Calculated properties

1. Sc-Zr-In compound Sc5ZrIn2 in Pbam, No. 55: r²SCAN T_Curie 278 K, molecular-field ordering temperature 429 K, Curie–Weiss temperature 405 K, spin-wave stiffness 368 meV Å², magnetic exchange stiffness (A_ex) 3.5 pJ/m
2. barium europium vanadium oxide (BaEu2V2O8) in R-3m, No. 166: r2SCAN+U T_Curie 11 K, molecular-field ordering temperature 21 K, Curie–Weiss temperature 21 K, spin wave (SW) bandwidth W_SW 3.1 meV, spin-wave stiffness 2.4 meV Å², magnetic exchange stiffness (A_ex) 0.07 pJ/m
3. K2LiEuI6 in Fm-3m: r2SCAN+U T_Curie 9.3 K, molecular-field ordering temperature 12 K, Curie–Weiss temperature 12 K, spin wave (SW) bandwidth W_SW 1.9 meV
4. Zr-Cr-Mn compound Zr3Cr2Mn7 in R-3m, No. 166: r²SCAN T_Curie 930 K, spin-wave stiffness 1180 meV Å², magnetic exchange stiffness (A_ex) 16 pJ/m
5. chromium ruthenium oxide (CrRuO4) in I41md, No. 109: r²SCAN T_Curie 254 K
6. LiEu4B3N6 in Im-3m, No. 229: r2SCAN+U T_Curie 40 K, molecular-field ordering temperature 55 K, Curie–Weiss temperature 55 K, spin wave (SW) bandwidth W_SW 8.4 meV, spin-wave stiffness 10 meV Å², magnetic exchange stiffness (A_ex) 0.57 pJ/m
7. RbMg(SO4)2 in P-3, No. 147: r²SCAN T_Curie 62 K, Curie–Weiss temperature 108 K, spin wave (SW) bandwidth W_SW 676 meV, spin-wave stiffness 402 meV Å², magnetic exchange stiffness (A_ex) 0.90 pJ/m
8. scandium cobalt telluride (Sc12Co5Te) in Immm, No. 71: r²SCAN T_Curie 95 K, molecular-field ordering temperature 134 K, Curie–Weiss temperature 99 K, spin wave (SW) bandwidth W_SW 159 meV, spin-wave stiffness 724 meV Å², magnetic exchange stiffness (A_ex) 0.63 pJ/m
9. barium lanthanum manganese oxide (Ba4LaMn3O12) in R-3m, No. 166: r²SCAN T_Curie 58 K, molecular-field ordering temperature 80 K, Curie–Weiss temperature 79 K, spin wave (SW) bandwidth W_SW 26 meV, spin-wave stiffness 67 meV Å², magnetic exchange stiffness (A_ex) 0.74 pJ/m
10. CoMnCr2O6 in R3: r²SCAN T_Curie 234 K, molecular-field ordering temperature 320 K, Curie–Weiss temperature -203 K, spin wave (SW) bandwidth W_SW 78 meV, spin-wave stiffness 154 meV Å², magnetic exchange stiffness (A_ex) 3.8 pJ/m
11. Ba2CaAsO6 in Fm-3m, No. 225: r²SCAN T_Curie 108 K, spin-wave stiffness 611 meV Å², magnetic exchange stiffness (A_ex) 1.7 pJ/m
12. Ti-Rh-Zn compound Ti6RhZn in Pm-3, No. 200: r²SCAN T_Curie 58 K
13. Eu3(BO3)2 in C2/c, No. 15: r2SCAN+U T_Curie 24 K, molecular-field ordering temperature 35 K, Curie–Weiss temperature 34 K, spin wave (SW) bandwidth W_SW 4.7 meV, spin-wave stiffness 5.4 meV Å², magnetic exchange stiffness (A_ex) 0.31 pJ/m
14. strontium iron tin oxide (Sr3Fe2SnO9) in P-3m1, No. 164: r²SCAN T_Curie 278 K, spin-wave stiffness 45 meV Å², magnetic exchange stiffness (A_ex) 0.80 pJ/m
15. La-Rh-Bi compound LaRhBi2 in P4/nmm, No. 129: r²SCAN T_Curie 134 K
16. thallium europium chloride (TlEuCl3) in Cmcm, No. 63: r2SCAN+U T_Curie 1.2 K, molecular-field ordering temperature 3.3 K, Curie–Weiss temperature 3.3 K, spin wave (SW) bandwidth W_SW 0.48 meV, spin-wave stiffness 0.32 meV Å², magnetic exchange stiffness (A_ex) 0.01 pJ/m
17. Sc-Fe-Ag compound Sc4FeAg3 in P4/mmm, No. 123: r²SCAN T_Curie 708 K, molecular-field ordering temperature 1100 K, Curie–Weiss temperature 1100 K, spin wave (SW) bandwidth W_SW 437 meV
18. rubidium potassium mercury fluoride (Rb3KHg2F9) in P-3m1, No. 164: r²SCAN T_Curie 106 K, spin wave (SW) bandwidth W_SW 1200 meV
19. cobalt manganese aluminum oxide (CoMnAlO4) in P4122, No. 91: r²SCAN T_Curie 139 K, molecular-field ordering temperature 213 K, Curie–Weiss temperature -296 K, spin wave (SW) bandwidth W_SW 41 meV, spin-wave stiffness 335 meV Å², magnetic exchange stiffness (A_ex) 1.9 pJ/m
20. TiVIrAl in F-43m: r²SCAN T_Curie 440 K, molecular-field ordering temperature 603 K, Curie–Weiss temperature 603 K, spin-wave stiffness 279 meV Å², magnetic exchange stiffness (A_ex) 5.8 pJ/m
21. orthorhombic FeAlO3: r²SCAN T_Curie 330 K
22. Y2CoIrGa in Imm2: r²SCAN T_Curie 147 K
23. Sc-Mn-Zn compound Sc6MnZn5 in Immm, No. 71: r²SCAN T_Curie 224 K, molecular-field ordering temperature 284 K, Curie–Weiss temperature 284 K, spin wave (SW) bandwidth W_SW 77 meV
24. Ag3MnBr2F6 in C2/m: r²SCAN T_Curie 27 K, molecular-field ordering temperature 31 K, Curie–Weiss temperature 31 K, spin wave (SW) bandwidth W_SW 10 meV
25. Hf-Fe-Al compound Hf4Fe2Al5 in P2/m, No. 10: r²SCAN T_Curie 232 K, spin-wave stiffness 836 meV Å², magnetic exchange stiffness (A_ex) 2.9 pJ/m
26. Y2Sc2CBi2 in I4/mmm, No. 139: r²SCAN T_Curie 187 K, molecular-field ordering temperature 238 K, Curie–Weiss temperature 238 K, spin wave (SW) bandwidth W_SW 437 meV
27. yttrium titanium germanide (YTi6Ge4) in R-3m, No. 166: r²SCAN T_Curie 258 K, molecular-field ordering temperature 383 K, Curie–Weiss temperature 383 K
28. hafnium chromium antimonide (Hf6CrSb2) in P-62m, No. 189: r²SCAN T_Curie 125 K, molecular-field ordering temperature 367 K, Curie–Weiss temperature 367 K, spin wave (SW) bandwidth W_SW 178 meV
29. MgIn(BO3)2 in R-3, No. 148: r²SCAN T_Curie 103 K, spin-wave stiffness 498 meV Å², magnetic exchange stiffness (A_ex) 2.0 pJ/m
30. Sr3ScSn2O9 in P-3m1: r²SCAN T_Curie 56 K, spin-wave stiffness 236 meV Å², magnetic exchange stiffness (A_ex) 0.44 pJ/m
31. scandium rhodium antimonide (Sc4RhSb) in P21/m, No. 11: r²SCAN T_Curie 157 K, spin wave (SW) bandwidth W_SW 478 meV
32. Rh-Pd-Pt compound RhPd7Pt4 in P-3m1, No. 164: r²SCAN T_Curie 352 K, spin-wave stiffness 257 meV Å², magnetic exchange stiffness (A_ex) 2.8 pJ/m